a dielectric-dependent hybrid with spin–orbit coupling gives the β-Al0.25In0.25Ga1.5O3/β-(In0.125Ga0.875)2O3 heterojunction, strained to β-(In0.125Ga0.875)2O3 (010) a conduction-band offset (second layer minus the first layer) of -0.198 eV, a computed band gap of the first layer of 4.90 eV and a computed band gap of the second layer of 4.75 eV.
HSE06 with spin–orbit coupling predicts that the In0.75Al0.25As0.3125P0.125Sb0.5625/Hg0.3125Cd0.4375Mg0.25Te heterojunction, strained to MgSe0.1875Te0.8125 (110) (remark: this method failed a lab check: barrier for electrons) has a conduction-band offset (second layer minus the first layer) of 0.495 eV.